{"compound": "Fe7Ni2", "space_group": "P-3m1", "method": "r²SCAN", "elongation of the equilibrium crystal habit": 1, "Wulff shape flatness": 1, "mean surface energy of the equilibrium morphology [J m-2]": 2.47, "5 nm particle formation energy [eV per atom]": 0.183, "Wulff shape sphericity Ψ": 0.97}
{"compound": "monoclinic BeZrI6", "space_group": "Cm", "system": "Li substituting for Be (Li_{Be})", "method": "derived from HSE06, and from the study of a defect (r2SCAN+rVV10, against HSE06's band edges, with one trapped carrier's self-interaction removed)", "distance from the dopant's acceptor transition level to the nearer of the VBM and CBM [eV]": 0.65}
{"compound": "monoclinic Na2PSe2S", "space_group": "C2/m", "method": "r2SCAN+rVV10", "atomic volume [Å³ per atom]": 24}
{"compound": "W3Te3Se", "space_group": "R-3", "method": "r2SCAN+rVV10", "atomic volume [Å³ per atom]": 25}
{"compound": "chalcopyrite AgGaSe2", "space_group": "I-42d", "experiment": "bulk modulus 54.8 GPa (chalcopyrite)", "method": "r2SCAN+rVV10", "compression modulus [GPa]": 60}
{"compound": "Sm6Ge3Se14", "space_group": "P3", "method": "HSE06", "remark": "4f levels left out", "computed smallest direct gap [eV]": 1.87}
{"compound": "KAlO(TeO3)", "space_group": "Cmc21", "system": "neutral O vacancy, O-rich", "method": "r²SCAN", "defect formation energy [eV]": 2.8}
{"compound": "monoclinic Na2Si6O13", "space_group": "P2_1/c", "method": "r²SCAN", "5 nm particle formation energy [eV per atom]": -2.772}
{"compound": "tetragonal Ba2SrH4Cl2", "space_group": "I4/mmm", "method": "r²SCAN", "ΔHf [eV per atom]": -1.4}
{"compound": "rhombohedral Ti4WC4N(10-110) slab", "space_group": "R-3m", "method": "learned potential, on a structure that it relaxed and DFT didn't", "machine-learning force field (MLFF) adsorption energy ΔE_ads of H at a geometry relaxed only with the MLFF [eV]": -0.10, "machine-learning force field (MLFF) adsorption energy ΔE_ads of N at a geometry relaxed only with the MLFF [eV]": 0.15, "hydrogen adsorption energy minus nitrogen adsorption energy from a machine-learning force field (MLFF), on an MLFF-optimised structure not optimised by DFT [eV]": -0.26}
{"compound": "rhombohedral Li7AgCo8C32O32(11-20) slab", "space_group": "R3m", "system": "ISPIN = 1", "method": "r²SCAN", "remark": "perhaps lowered by a distortion", "surface energy σ [J m-2]": 0.6}
{"compound": "hexagonal Fe6Co6Si5Te3", "space_group": "P-6", "method": "r²SCAN", "remark": "the magnetic order is undecided", "maximum atomic magnetic moment μ_max [μB]": 2.60, "saturation magnetization [T]": 0.00, "modulus of the electron spin polarization P(EF) [%]": 0.00, "ferromagnetic stabilization energy relative to the lowest competing magnetic order [meV per magnetic atom]": -4}